crystal	space group	system	functional	result
Cr1 Ni1 Te2	P-3m1, No. 164	+3% uniaxial strain along [11-20], other dimensions held	PBEsol	mean density of states in a window of roughly ±0.2 eV centred on EF 0.699 states/eV per atom; average Fermi velocity 3.803 10⁵ m/s; near-EF spin polarization 29.53 %; max. atomic spin moment ms 2.898 μB; E_strain 6.740 meV atom⁻¹; uniaxial stress (+ tensile, − compressive) 3.680 GPa
Pt2 Se6 Sn1	P-3m1, No. 164	-	r2SCAN	mean density of states in a window of roughly ±0.2 eV centred on EF 0.080 states/eV per atom
Li2MgTl	Fm-3m	-	PBE	mean density of states in a window of roughly ±0.2 eV centred on EF 0.319 states/eV per atom; average Fermi velocity 10.09 10⁵ m/s
Hf4Zr3Sn	Pmm2	-0.5% uniaxial strain along [010]	PBEsol	mean density of states in a window of roughly ±0.2 eV centred on EF 0.903 states/eV per atom; E_strain 0.175 meV atom⁻¹; uniaxial stress (+ tensile, − compressive) -0.739 GPa